Computed values

CaZn3O4 (Amm2) by DFT-LDA → V/N 13 Å³ per atom